r2SCAN+rVV10 predicts that a free-standing (010) film of 6 cation layers cut from polar orthorhombic (Pca21) Hf0.5Zr0.5O2 (polar axis c, Hf and Zr in alternate planes, with 2 × (O added as a peroxide) on each face per 27 Å² cell) (remark: not checked against measurements) has a cation layer 1 effective coordination number (layers numbered from the higher-vacuum-level side) of 6.5, a cation layer 2 effective coordination number (layers numbered from the higher-vacuum-level side) of 6.7, a cation layer 3 effective coordination number (layers numbered from the higher-vacuum-level side) of 6.8, a cation layer 4 effective coordination number (layers numbered from the higher-vacuum-level side) of 6.7, a cation layer 5 effective coordination number (layers numbered from the higher-vacuum-level side) of 6.4 and a cation layer 6 effective coordination number (layers numbered from the higher-vacuum-level side) of 7.3. r2SCAN+rVV10 predicts that the reaction Si-O + H2 → Si-H + H-O of one molecule with one Si-O bond in amorphous La2Si2O7 (at one 1.63 Å bond picked for a low transition state, with the attacked Si bonded to 4 O, and the leaving O to 1 Si and 2 La at angles of 99° and 124° to the bond) (remark: not checked against measurements; a learned potential made the glass; other bonds change too; the search is unsure in glasses with a metal; includes a lasting rearrangement of the glass) has an initial-state energy (molecule next to the bond) referenced to the free gas and the bare glass of 0.81 eV. DFT-r2SCAN gives a near-interface H interstitial at Al2O3 on In0.5Ga0.5As(110) (0.3 Å into the amorphous Al2O3 from interface 2, the lower (110) face of In0.5Ga0.5As against Al2O3, bonded to 1 As at charge +1, bonded to 1 Al + 1 Ga at charge -1) (remark: one site in one model; shallow levels aren't counted) a charge state stable throughout the band gap of In0.5Ga0.5As of 1 e. r2SCAN+rVV10 predicts that the etch step (*Ge)2(*GeF)GeF + Br2(g) → (*Ge)2GeBrF + *GeBrF (Br2 breaking the Ge-Ge dimer bond) on Ge(100)-(2×1), with one F on each dimer atom (1.28 nm² cell) (remark: a state is metallic, and so sensitive to the k-mesh; its electronic state is in doubt) has a change in outward dipole moment per cell from the initial surface to the transition state of 0.22 e Å. DFT-PBEsol predicts that the band of the bend of OH bonded to Al (the lower in wavenumber of 2 such; one mode per cell) at the reacting site after the step O-H* + MoO2Cl2 → O-MoO2Cl* + HCl on OH/H-terminated AlN(10-10) (one OH on each surface Al, one H on each surface N) (cell covering 0.9 square nanometres) (remark: not checked against measurements; the product may have lower forms; rough, from few k-points) has an I_IR per cell (in-plane, x + y) of 130 km/mol. HISS gives a vacant Si site near the boundary between Si2N2O and a Si(001) substrate (site coordinated to 4 Si in the Si layer, 2.3 Å from interface 1, Fermi level at the top of the Si valence band, with respect to elemental Si) (remark: one site in one model; includes a wider rearrangement of the stack; not converged with the cell's size; not checked against measurements) a defect formation energy in charge state +2 of 2.34 eV. rev-vdW-DF2 gives SiH3Cl adsorbed on Si-terminated TaSi2(10-12) precovered with 9.2 Cl per nm² (1.53 nm² cell) (remark: the surface itself rearranges; the layer rearranges into a lower form than its reference; may include a further rebuilding of the surface; the layer is metastable) a silicon–hydrogen bond length in the adsorbate of 1.49 angstrom and a silicon–chlorine bond length in the adsorbate of 2.07 angstrom. rev-vdW-DF2 gives the Al-terminated Al3Ta(110) surface with one Al atom at 1.1 Å depth replaced by Ir a height h of Ir above the top atoms of the bare surface of -1.11 angstrom, a displacement Δr of Ir from its nominal lattice site of 0.06 angstrom, a nearest Ir–Al separation of 2.63 angstrom, a nearest Ir–Ta separation of 2.83 angstrom, a net Bader charge of Ir of -2.62 e and a maximum atomic displacement d_max in the host of 0.15 angstrom. r2SCAN+rVV10 gives one triplet O2 molecule in amorphous HfO2 network (static, min.-energy site, 1 cell, d(center–nearest atom) = 1.62 Å in pristine glass, min. contact d(O···Hf) = 2.27 Å) (remark: a learned potential made the glass; bonds of the glass change; the search can miss sites where the gas takes an electron or reacts) a q_Bader(molecule) of -0.22 e, a fraction of the gas-phase spin moment remaining localized on the molecule of 0.88, a bond distance within the molecule of 1.231 angstrom, a displacement of the most displaced atom of the amorphous host of 1.31 angstrom, a ΔE_strain of the amorphous host of 0.88 eV and a deformation energy E_def remaining after guest removal of 0.36 eV. HSE06 on r2SCAN+rVV10 geometries predicts that rocksalt-structured ZnO with substitutional Ca at a cation fraction of 16.7% (zero stress, one Zn40Ca8O48 special quasirandom structure (SQS)) (remark: the same calculation in r2SCAN+rVV10 missed its lab check) has an energy relative to the wurtzite-type (B4) structure of 189.9 meV per formula unit. DD-PBE0 on HSE06 geometries gives the point defect Os_Ti in antiferrodistortive SrTiO3 (charge 0, spin 1, about C1 symmetry, nucleus: Os with 6 O at 1.93 to 2.00 Å, part of the defect and with the most spin) (remark: transition-metal guests' couplings missed their lab check; much of the isotropic part may be the PAW potential's error; the PAW potential made test molecules' isotropic parts too large; some of the distortion may be the host's own; the orbital term is left out, and may be large; the isotropic part lacks core polarization) an isotropic part of the ¹⁸⁹Os hyperfine tensor of -326 MHz. r2SCAN ΔSCF on r2SCAN+rVV10 geometries gives a surface As atom (bonded to H and 3 In; 0.4 Å below the adsorbate-free surface's top heavy atom) beside the adsorbed product of the step H2 → H* + H* (H2 dissociates at a bond to H) on bare, unpassivated (110) InAs (areal coverage of 0.64 per square nanometer) (remark: its lab check passed, but had no case like this; the product may have lower forms) an As 3d5/2 core-level shift with respect to the substrate line of 0.67 eV, an initial-state component of the As 3d5/2 binding energy shift with respect to the substrate line of 0.23 eV and a final-state contribution to the As 3d5/2 core-level shift relative to the substrate peak of 0.44 eV. DFT-r2SCAN predicts that F trapped at a vacancy of C in NbC (Fm-3m) (F next to 6 Nb and 12 C, including the vacancy's formation, F taken from HF with release of H2, removed C referred to the pure element) (remark: not checked against measurements; the defect's cell may have distorted, which slightly raises its energy) has a heat of solution without zero-point correction of 0.16 eV and a ZPE-corrected solution energy of 0.08 eV. TASK predicts that an O vacancy near the interface of amorphous ZrO2 on amorphous SiO2 (4.0 Å into the amorphous ZrO2 from interface 2, at a site bonded to 3 Zr) (remark: one site in one model; the same calculation in HSE06 missed its lab check) has an ε(+1/0) − E_VBM, a-ZrO2 of 3.09 eV. LAK on r2SCAN geometries gives hexagonal SiC (4H, P6₃mc) containing 3.8×10²⁰ In atoms/cm³ in place of 0.781% of the Si atoms (periodically repeated neutral dopants, h site coordinated by 4 C, r2SCAN lattice constants of the pristine host, site symmetry 3m, no SOC) (remark: not checked against measurements; another form is close in energy, and other methods may prefer it; its carriers are neither clearly free nor bound; the valence band edge is ill-defined) a theoretical mean energy of the minority-spin in-gap impurity band above the valence band maximum of 0.14 eV, a theoretical E_bottom(in-gap impurity band, minority spin) − E_VBM of 0.04 eV, a theoretical E_top − E_VBM of the minority-spin in-gap impurity band of 0.21 eV, an electron filling of the in-gap impurity band (minority spin) of 29 %, a proportion of the impurity-induced minority-spin gap states residing on indium of 11 % and a proportion of the impurity-induced minority-spin gap states on the indium atom's nearest neighbours of 28 %. r2SCAN on HSE06 geometries gives the point defect In_Sn in rutile SnO2 (P42/mnm) (charge +1, spin 1, about C2v symmetry, nucleus: Sn with 6 O at 2.01 to 2.18 Å, 2.18 Å from the atom with the most spin, mean of 2 alike) (remark: the isotropic part lacks core polarization) an isotropic ¹¹⁹Sn hyperfine coupling constant A_iso of 61.5 MHz and an anisotropic ¹¹⁹Sn hyperfine coupling constant b (A∥ = a + 2b) of 2.69 MHz. DFT (LDA) predicts that magnesium-doped Hf0.25Zr0.75O2 in the polar Pca2_1 phase, Mg on 3.12% of cation sites with compensating V_O on 1.56% of O sites (zero external stress, single Zr24Hf7MgO63 SQS cell, concerted ferroelectric switching via tetragonal geometry) (remark: not checked against measurements) has a polarisation switching barrier of 32.1 meV per formula unit, an energy of the switched state relative to the initial state, with the dopant sites unchanged of 8.7 meV per formula unit and a spontaneous polarization P_s (half the switched charge along c) of 51.8 μC/cm2. PBEsol + Boltzmann transport with a constant mean free path predicts that Ta4Pd3Te16 (C2/m) (r2SCAN structure, axes b < c < a) (remark: not checked against measurements; without dispersion, so weakly bound layers or chains may lie too far apart) has a Δρ_⊥/ρ_0 (orbital, averaged over three axes, Bλ = 100 T·nm) of 2.6 %, a Δρ_⊥/ρ_0 (orbital, averaged over three axes, Bλ = 1000 T·nm) of 71 %, a longitudinal orbital magnetoresistance Δρ/ρ at Bℓ = 100 T nm, averaged over three axes of 1.8 % and a longitudinal orbital magnetoresistance Δρ/ρ at Bℓ = 1000 T nm, averaged over three axes of 41 %. PBEsol + Kubo-Greenwood gives atomic site-swapping disorder in orthorhombic ZrSi2 (Cmcm) (chemical long-range order 0.76 on a scale from 0 for random to 1 for ordered, stationary atoms, mean over directions) (remark: not checked against measurements; the lattice partly rebuilt itself on relaxing) a residual resistivity ρ_0 of 195 μΩ·cm. rev-vdW-DF2 on r2SCAN+rVV10 geometries gives one triplet O2 molecule in SiOₓ glass (x = 1.5, simulated as Si44O66) (energetically preferred site in one glass model, centered 2.99 Å from the nearest atom of the unperturbed network, closest approach O–O at 2.99 Å) (remark: not checked against measurements; the glass is a bond-switching model; the search can miss sites where the gas takes an electron or reacts) an incorporation energy E_inc (free-gas reference, negative means bound) of -0.23 eV. r2SCAN molecular dynamics predicts that one impact of a neutral 25 eV Ar atom on uncovered MgO(100) substrate (0° (normal) incidence, 1.09 Å from O and 1.11 Å from Mg, both at zero depth, 0 K, depth below the topmost host atom, negative for positions above it) (remark: the total energy wasn't well conserved; one trajectory, not a mean) has an increase in potential energy at t = 38.1 fs of 12.32 eV, an increase in potential energy at t = 79 fs of 19.39 eV, an increase in potential energy at t = 129.9 fs of 11.10 eV, an increase in potential energy at t = 154.5 fs of 7.97 eV, an increase in potential energy at t = 165.7 fs of 7.47 eV and an increase in potential energy at t = 188.1 fs of 7.78 eV. CCSD(T)//ωB97X-D3(BJ) gives the formation of W(OH)BrF4 from WOF4 and HBr via gas-phase addition (remark: not checked against measurements; its basis overbinds saddles with such heavy atoms, so the barrier is probably too low) an activation enthalpy ΔH‡ at 298 K for the singlet pathway from isolated reactants of 89.9 kJ mol⁻¹. r2SCAN on HSE06 geometries predicts that the (Cl_O + Y_Al) complex in sapphire (Al2O3) (charge +2, spin 1/2, about C1 symmetry, nucleus: O with 3 Al at 1.87 to 2.00 Å, with the most spin) has an e²qQ/h for ¹⁷O of -9.51 MHz and a net unpaired spin inside the atomic Voronoi polyhedron of 0.585 electrons. DFT-r2SCAN gives Cu on Zn's site in MgZn7Se8 (F-43m) (an ordered alloy, on the 4b site with 4 Se neighbours at a mean 2.47 Å) a r_min(Cu–Se), charge state q = 0 of 2.44 angstrom and a Cu off-site displacement, q = 0 of 0.03 angstrom. DFT-PBEsol gives silver atoms randomly occupying ruthenium lattice sites in cubic RuAl (Pm-3m) (6% of Ru sites, equivalent to 2.8 per 100 total lattice sites) a typical spacing from one silver atom to the closest other silver atom of 4.69 angstrom, a typical interatomic distance from silver to the closest ruthenium atom of 2.91 angstrom, a typical interatomic distance from silver to the closest aluminum atom of 2.65 angstrom, a typical spacing from one ruthenium atom to the closest other ruthenium atom of 2.96 angstrom, a typical interatomic distance from ruthenium to the closest aluminum atom of 2.55 angstrom and a typical spacing from one aluminum atom to the closest other aluminum atom of 2.91 angstrom. DFT-r2SCAN predicts that the 12 non-hydroxyl O atoms (those within 4 Å of the defect) at interstitial H (charge +1; as a hydroxyl; nearest metals Ga at 2.4 Å, Zn at 2.7 Å, Ga at 2.8 Å, Zn at 2.8 Å and Ga at 3.4 Å) in amorphous Ga-Zn-O with Ga:Zn = 1:1 (remark: not checked against measurements; a learned potential made the glass; without the cell's charged background, about 0.2 eV higher per unit of positive charge) has an average defect-induced change in the initial-state O 1s binding energy of the same atoms of 0.17 eV. r2SCAN with HSE06 band edges gives the point defect W_i in zircon-type HfSiO4 (remark: a lower state may be missing; spin-orbit coupling matters here, and is left out; less sure for a partly filled d or f shell; an unsure finite-size correction; a charge may not be stable; the host's gap may be too narrow) a charge-state transition level (+5/+4) referenced to the VBM of 2.51 eV, a charge-state transition level (+5/+4) under the CBM of 4.74 eV, a charge-state transition level (+4/+3) referenced to the VBM of 2.62 eV and a charge-state transition level (+4/+3) under the CBM of 4.63 eV. RPBE on r2SCAN geometries gives vacancy-mediated sodium diffusion in cubic Al (Fm-3m) (Al-site substitutional–vacancy pair, vacancy also on the Al site) (remark: not checked against measurements) a barrier to long-range 3D migration of 0.57 eV, a maximum saddle-point energy of the dopant-moving jumps, with the lowest dopant–vacancy pair as zero of 0.19 eV and an impurity–vacancy binding energy (positive if attractive) of 0.08 eV. CCSD(T)//ωB97X-D3(BJ) gives the formation of Mo(OH)Cl3I from MoOCl3 and HI via gas-phase addition (remark: not checked against measurements) a reaction enthalpy ΔH_r (298 K) of 9.1 kJ mol⁻¹. DD-PBE0 on HSE06 geometries predicts that the (S_C + V_C) complex in 4H-SiC (4H polytype, charge +1, spin 1/2, on the hexagonal site of C and the quasi-cubic site of C, about Cs symmetry, nucleus: Si with 4 C at 1.88 to 1.91 Å, 3.1 Å from the atom with the most spin, mean of 2 alike) has a net unpaired spin inside the atomic Voronoi polyhedron of 0.006 electrons. RPBE on rescaled r2SCAN geometries gives the H_i-O_Ni defect pair (O off-center) in cubic NiAl (Pm-3m) (CsCl prototype, 108-site cell, d = 4.10 Å, non-overlapping host neighbour shells, H neighbours: 2 Ni, O neighbours: 4 Al + 1 Ni) (remark: not checked against measurements; the lone H has another site of nearly the same energy; may include binding to the vacancy beside O) an E_b (positive if bound) of 0.026 eV. DFT-r2SCAN predicts that one impact of a neutral 25 eV He atom on hydrogen-terminated silicon (100) in the 2×1 reconstruction (one H at each end of every dimer) (normal incidence, aimed 0.1 Å from the highest Si atom, on a line passing 0.58 Å from an H 1.4 Å above the top and 0.10 Å from an Si at the top, slab at 0 K) (remark: not checked against measurements; a longer run might end differently; one trajectory, not a mean) has a residual energy change ΔE (relaxed slab and departed species at rest minus unperturbed slab and free projectile) of 3.49 eV.